Computed values

r²SCAN0 run on K2Hf3O6(O2) in P21/m, #11 finished: volume = 17 Å³ per atom